When a Be–H defect pair (Be_Ga–H_i) in gallium(III) nitride (charge 0, C3v symmetry, local vibrational mode: the 4th highest of 5, in a phonon gap) is calculated with r2SCAN meta-GGA, the tilt of the defect Be atom's oscillation direction away from the c-axis is 1 degrees.
We ran r2SCAN meta-GGA on a C–vacancy defect pair (C_Si–Va_Si) in β-silicon nitride in P6_3/m (charge -4, C1 symmetry, local vibrational mode: the 2nd highest of 2 found about its light atoms, in a phonon gap) (remark: the structure may be metastable in r2SCAN; further local modes may be missing; may lie within the host's longitudinal optical band) and found that its tilt of the defect C atom's oscillation direction away from the c-axis is 66 degrees.